Formula; Space group; System; Functional; Remark; Result
La2PdPt4Sb3; P-4m2; -; DFT-r2SCAN; -; field gradient's asymmetry (La) 0.35
Sn2Zn2Sb3As; C2, No. 5; -; r²SCAN+rVV10; -; "rms displacement at 298 K (Zn, a) 0.122 Å; rms displacement at 298 K (Zn, b) 0.123 Å; rms displacement at 298 K (Zn, c) 0.123 Å; rms displacement at 298 K (Sn, a) 0.105 Å; rms displacement at 298 K (Sn, b) 0.108 Å; rms displacement at 298 K (Sn, c) 0.108 Å"
CrFeAl12; Amm2; -; r²SCAN + spin-orbit coupling; -; "orbital moments (spins along b, Cr) 0.004 μB; orbital moments (spins along b, Fe) 0.015 μB; orbital moments (spins along c, Cr) 0.003 μB; orbital moments (spins along c, Fe) 0.016 μB"
FePd4Pt3; Pmmn; -; r²SCAN + spin-orbit coupling; -; "magnetic anisotropy constant 1.44 MJ/m³; magnetic anisotropy energy 1.1 meV per magnetic atom; magnetic anisotropy field 6.7 T; magnetic hardness parameter 2.49; bound on the energy product 58 kJ/m³"
Au2NiSr6; R-3, No. 148; -; DFT-r2SCAN; -; "field gradient Vzz (Au) -2.39 ×10²¹ V/m²; field gradient's asymmetry (Au) 0.00; quadrupole coupling size (Au) 31.6 MHz; highest NQR line (Au) 15.8 MHz"
Pt6Ni5Hf; Cmmm, No. 65; -; r²SCAN + spin-orbit coupling; -; "orbital moments (spins along a, Hf) -0.012 μB; orbital moments (spins along c, Hf) -0.016 μB"
Pu2RbO6; P-1, No. 2; -; DFT-r2SCAN; -; volume 19.3 Å³/atom
MnRh3; Cmmm; -; r²SCAN + spin-orbit coupling; -; "orbital moments (spins along c, Mn) 0.028 μB; orbital moments (spins along b, Mn) 0.022 μB"
Cs2Au2Tl; C2/c; 197Au Mössbauer spectrum; DFT-r2SCAN; -; "quadrupole splitting (Au) 2.07 mm/s; field gradient Vzz (Au) 18.9 ×10²¹ V/m²; field gradient's asymmetry (Au) 0.42"
Ir2ScSiB; I4mm, No. 107; -; DFT-r2SCAN; -; "field gradient Vzz (Ir) 11.5 ×10²¹ V/m²; field gradient's asymmetry (Ir) 0.47"
GaNi4Mn; C2/m, No. 12; -; r²SCAN + spin-orbit coupling; -; "magnetic anisotropy constant 0.57 MJ/m³; magnetic anisotropy energy 0.24 meV per magnetic atom"
In3Fe2Zr3; P-62m, No. 189; -; DFT-r2SCAN; -; "Curie temperature 573 K; mean field temperature 734 K; Curie Weiss temperature 734 K; magnon bandwidth 435 meV; spin wave stiffness 1020 meV Å²; exchange stiffness 6.5 pJ/m"
Na4HgBr4; I4/m; -; r²SCAN+rVV10; -; "field gradient Vzz (Hg) -2.14 ×10²¹ V/m²; field gradient's asymmetry (Hg) 0.00"
Ba3SbBO3; P63/mmc, No. 194; electron transport; HSE06 + spin-orbit coupling; -; "highest power factor over relaxation time (600 K) 46 ×10¹⁰ W/(m K² s); highest power factor over relaxation time (900 K) 56 ×10¹⁰ W/(m K² s)"
La2RhIrAl4; Amm2; 193Ir Mössbauer spectrum; DFT-r2SCAN; -; "quadrupole splitting (Ir) 4.80 mm/s; field gradient Vzz (Ir) 30.5 ×10²¹ V/m²; field gradient's asymmetry (Ir) 0.35"
FeMnTe2; P-4m2, No. 115; -; r²SCAN+rVV10 shifted to the HSE06 gap; -; "direct absorption at 589 nm 29 per μm; efficiency of an ideal solar cell 0.5 μm thick by direct absorption 16.8 %"
Cu2InBr8; C2/m; -; DFT-HSE06; -; "sizes of the largest moments within atomic spheres (Cu) 0.57 μB; sizes of the largest moments within atomic spheres (Br) 0.12 μB"
MgNiBN; P4/nmm; -; DFT-r2SCAN; -; daylight through a 10 nm film 35 %
LaBiV2O8; I-4m2; -; DFT-r2SCAN; -; "rms displacement at 298 K (O, c) 0.100 Å; rms displacement at 298 K (O, perpendicular to c) 0.121 Å"
Ga3Zn3Ir2Rh; P-62m, No. 189; -; DFT-r2SCAN; -; "field gradient Vzz (Ir) -8.51 ×10²¹ V/m²; field gradient's asymmetry (Ir) 0.00; quadrupole coupling size (Ir) 168 MHz; highest NQR line (Ir) 83.9 MHz"
rhombohedral diantimony triselenide; R-3m, No. 166; electron transport; r²SCAN + spin-orbit coupling; The undoped crystal's own electrons and holes change the coefficient by 10 μV/K or more up to 10¹⁸ per cm³ at 300 K, up to 10¹⁹ at 600 K and up to 10¹⁹ at 900 K, and the second set's often at heavier doping and lower temperature too. Those values, of which some even have their sign reversed, hang on the gap, and on giving electrons and holes the same relaxation time. r2SCAN usually makes a gap too narrow. HSE06 gives these bands a gap of 0.19 eV; "highest power factor over relaxation time (600 K) 19 ×10¹⁰ W/(m K² s); highest power factor over relaxation time (900 K) 47 ×10¹⁰ W/(m K² s)"
PbTeO3; P41; V on Te's site, in the growth that favours it most; r²SCAN with HSE06 band edges; further charges may be stable; formation energy with Fermi level in mid gap 0.44 eV
MgGdRbTe3; Cmcm, No. 63; -; r²SCAN+rVV10; -; "Neel temperature 1.9 K; mean field temperature 6.6 K"
ZnBa2SbP; P21/m, No. 11; -; r²SCAN + spin-orbit coupling; The undoped crystal's own electrons and holes change the coefficient by 10 μV/K or more up to 10¹⁸ per cm³ at 600 K and up to 10¹⁹ at 900 K, and the second set's often at heavier doping and lower temperature too. Those values hang on the gap, and on giving electrons and holes the same relaxation time. r2SCAN usually makes a gap too narrow. HSE06 gives these bands a gap of 0.92 eV; undoped Seebeck coefficient (third, 300 K) -440 μV/K
Fe2Co2Li3O8; P-1, No. 2; -; r²SCAN+U; -; energy of formation -1.65 eV/atom
HAsTeO5; P21/c, No. 14; -; r²SCAN+rVV10; -; "rms displacement along one axis at 298 K (H) 0.156 Å; rms displacement along one axis at 298 K (As) 0.089 Å; rms displacement along one axis at 298 K (Te) 0.087 Å; rms displacement along one axis at 298 K (O) 0.117 Å"
AuAgHf4N2; Amm2, No. 38; Mössbauer hyperfine parameters of 197Au; DFT-r2SCAN; -; "quadrupole splitting (Au) 3.18 mm/s; field gradient Vzz (Au) 29.9 ×10²¹ V/m²; field gradient's asymmetry (Au) 0.11"
Al3Pt4Mn; R-3m, No. 166; -; r²SCAN + spin-orbit coupling; -; "orbital moments (spins along c, Mn) 0.013 μB; orbital moments (spins along a, Mn) 0.015 μB"
CoRh2Pt3; P21/m; -; r²SCAN + spin-orbit coupling; -; "orbital moments (spins along [1 0 −0.22], Co) 0.074 μB; orbital moments (spins along b, Co) 0.071 μB"
C16H12MnN2O4; P-1, No. 2; -; r²SCAN + spin-orbit coupling; -; "magnetic anisotropy constant 0.0095 MJ/m³; magnetic anisotropy energy 0.019 meV per magnetic atom"
AlCo2Zr2; Cmmm, No. 65; -; DFT-r2SCAN; -; "Curie Weiss temperature 66 K; slowest magnon speed 73 km/s"
AuGaO2; P63/mmc; -; DFT-r2SCAN; -; "field gradient Vzz (Au) -17.1 ×10²¹ V/m²; field gradient's asymmetry (Au) 0.00; quadrupole coupling size (Au) 226 MHz; highest NQR line (Au) 113 MHz"